DFT results

Compound & Symmetry & Case & Method & Ionization potential (IP) [eV] \\
\hline
Pb$_4$SnSe$_2$Te$_3$ & Cm & (010) surface, 8.9 Å slab & HSE06 hybrid DFT & 4.93 \\
CaTaNO2 & I4/mcm & (100) surface, 5.4 Å film & DFT (PBEsol) & 5.08 \\